Simulation summary

According to HSE06 hybrid DFT, hexagonal MoSi2 has a calculated band gap Eg of 0.54 eV.